Crystal	Symmetry	System	Theory	Remark	Energy of substitution [eV]
SrBi2O4	C2/m	lutetium substitutional on strontium (Lu_Sr), site fraction 1/4	r2SCAN+D3(BJ)	-	-0.53
SnSi2N4	Pm	gallium substitutional on silicon (Ga_Si) (site 3 of 4), site fraction 1/8	PET-OMat-S (machine-learned potential)	-	3.34
indium sulphide	R-3c	bismuth substitutional on sulfur (Bi_S), site fraction 1/18	SCAN+rVV10	doubtful: it includes the strain energy of another functional's geometry	2.95
Zr3Ir4	R-3	platinum substitutional on iridium (Pt_Ir) (14-fold site), site fraction 1/16	BEEF-vdW	-	-0.57
H6AsNO4	I-42d	P substituting for N, 1 in 4	r2SCAN+D3(BJ)-ATM	-	3.23
ordered In0.125Ga0.25Al0.625P	Pm	zinc substitutional on aluminum (Zn_Al) (site 3 of 5), site fraction 1/10	GGA-PBEsol	-	1.41
NaLiPo	P4/nmm	phosphorus substitutional on polonium (P_Po), site fraction 1/8	r²SCAN	-	2.22
TiMo2	I4/mmm	zirconium substitutional on titanium (Zr_Ti), site fraction 1/9	r2SCAN+SOC	doubtful: it includes the strain energy of another functional's geometry	0.44
Ta4CoP	I422	Te substituting for P, 1 in 4	r²SCAN	-	3.59
MgCu2In	P63/mmc	silver substitutional on copper (Ag_Cu), site fraction 1/12	r2SCAN+rVV10	-	0.09
B2 CoFe	Pm-3m	Si substituting for Fe, 1 in 16	GGA-PBEsol	-	-1.39
Ba2ZnSn	P21/m	germanium substitutional on tin (Ge_Sn), site fraction 1/8	GGA-PBEsol	-	0.29
Mn5Si3-type Zr5Si3	-	tantalum substitutional on zirconium (Ta_Zr) (8-fold site), site fraction 1/20	PET-OMat-S (machine-learned potential)	-	0.25
Y2C3N6	P-1	Cr substituting for Y, 1 in 6	GGA-PBEsol	-	5.72
Sn2Si5	P1	boron substitutional on silicon (B_Si) (site 10 of 10), site fraction 1/20	GGA-PBEsol	doubtful	0.50
Ta2Co	I4/mcm	lead substitutional on cobalt (Pb_Co), site fraction 1/8	PET-OMat-S (machine-learned potential)	-	3.15
Hf3NbS8	P-3m1	Br substituting for S (site 3 of 4), 1 in 24	r2SCAN+D3(BJ)	-	0.39
Cu2ZnAlSe4	I-42m	silicon substitutional on aluminum (Si_Al), site fraction 1/4	PET-MAD-S 1.6 (machine-learned potential)	-	1.12
indium(III) antimonide	P3m1	gold substitutional on indium (Au_In), site fraction 1/18	PET-OMat-S+D3(BJ) (machine-learned potential)	-	0.91
Ca2Al2Se5	P-3m1	germanium substitutional on aluminum (Ge_Al), site fraction 1/8	HSE06+D3(BJ)	doubtful: it includes the strain energy of another functional's geometry	2.37
paramelaconite (Cu4O3)	-	phosphorus substitutional on oxygen (P_O) (site 1 of 2), site fraction 1/12	BEEF-vdW	doubtful: it includes the strain energy of another functional's geometry	2.42
Y3Ni2AuIn3	P31m	lanthanum substitutional on yttrium (La_Y), site fraction 1/9	GGA-PBEsol	-	0.20
Y2RuNiGa4	Amm2	lanthanum substitutional on yttrium (La_Y) (next to 10 Ga and 3 Ni), site fraction 1/8	GGA-PBEsol	-	0.45
RhCoNi4Al6	Pmm2	gold substitutional on nickel (Au_Ni) (site 4 of 4), site fraction 1/8	PET-OMat-S (machine-learned potential)	-	0.97
AlB3P3As	Pm	tellurium substitutional on arsenic (Te_As), site fraction 1/8	GGA-PBEsol	-	2.04
NiCo2S4	I41/amd	Ga substituting for Ni, 1 in 4	r²SCAN	-	-0.39
Pb4Sn3Se2Te5	Cm	In substituting for Pb (site 4 of 4), 1 in 12	r²SCAN	-	0.49
Ca3Ni3Ga8	P-1	zinc substitutional on gallium (Zn_Ga) (7-fold site), site fraction 1/16	r2SCAN+rVV10	-	0.40
magnesium dioxide	Pa-3	tantalum substitutional on magnesium (Ta_Mg), site fraction 1/8	PET-OMat-S (machine-learned potential)	-	-1.20
hexagonal gallium(II) telluride	-	lead substitutional on tellurium (Pb_Te), site fraction 1/16	rVV10	doubtful	1.80
In4Ga3P7	R3m	germanium substitutional on phosphorus (Ge_P) (site 7 of 7), site fraction 1/21	r²SCAN	-	1.66
Y8SiAs4S3	R-3m	antimony substitutional on arsenic (Sb_As) (site 1 of 2), site fraction 1/8	SG4	doubtful: it includes the strain energy of another functional's geometry	1.12